Computed values

intermetallic YbNi4Cd (F-43m), ε_biax = -2% in the (111) plane / PBEsol (remark: without LO-TO splitting) / highest Γ-point phonon frequency 337 cm^-1
ordered BeZnTe0.5Se1.5 (Pm), ε_biax = -2% in the (100) plane / PBEsol (remark: without LO-TO splitting) / highest Γ-point phonon frequency 521 cm^-1
intermetallic Sc2Ti3Ir (R-3m) / HISS (remark: without LO-TO splitting) / highest Γ-point phonon frequency 294 cm^-1
HfPdAgIn (F-43m) / PBEsol (remark: without LO-TO splitting) / highest Γ-point phonon frequency 147 cm^-1
MgPbSeS (I41md), in the MgCdSeS lattice / r²SCAN (remark: without LO-TO splitting) / highest Γ-point phonon frequency 327 cm^-1
intermetallic Zr2CuAl (I4/mmm) / AM05 (remark: without LO-TO splitting) / highest Γ-point phonon frequency 347 cm^-1
lead cadmium selenide (Pb6CdSe7) (I4/mmm) / GFN1-xTB (tight binding) (remark: without LO-TO splitting) / highest Γ-point phonon frequency 170 cm^-1
intermetallic TiNiCo5 (P4/mmm), in the TiNiPt5 lattice / PET-OMat-S (machine-learned potential) (remark: without LO-TO splitting) / highest Γ-point phonon frequency 153 cm^-1
SnCdHgZnS4 (Pm) / BEEF-vdW (remark: without LO-TO splitting) / highest Γ-point phonon frequency 293 cm^-1
In4GaAsSb4 (Imm2), -1.2% biaxial strain in the (001) plane / PET-OMat-S (machine-learned potential) (remark: without LO-TO splitting) / highest Γ-point phonon frequency 200 cm^-1
indium yttrium gallium silicide (In2Y6Ga3Si) (I4mm) / r²SCAN (remark: without LO-TO splitting) / highest Γ-point phonon frequency 251 cm^-1
potassium magnesium cadmium arsenide (KMg2Cd2As3) (R-3m) / PBEsol (remark: without LO-TO splitting) / highest Γ-point phonon frequency 331 cm^-1